Simulation summary

crystal, system, functional, remark, initial-state contribution to the O 1s binding energy shift from the average over O atoms in the defect-free film [eV], "ΔEB(O 1s, initial state) with respect to the same site in the defect-free cell [eV]"
amorphous InGaZnO4 (cooled at 270 K/ps), "O atom (bonded to 2 In and 1 Ga; 3.11 Å from the defect) at an O vacancy (charge +2; the missing O was bonded to 2 In and 1 Zn; nearest metals Zn at 2.0 Å, In at 2.0 Å, In at 2.6 Å, Ga at 3.1 Å and Ga at 3.2 Å)", r²SCAN, "not checked against measurements; a learned potential made the glass; without the cell's charged background, about 0.2 eV higher per unit of positive charge; with the core hole its sign may differ", -0.01, 0.17